| formula | space group | theory | volume [Å³/atom] |
|---|---|---|---|
| tetragonal RuCoNbSi2 | I-4m2 | PET-OMat-S (machine-learned potential) | 14.0 |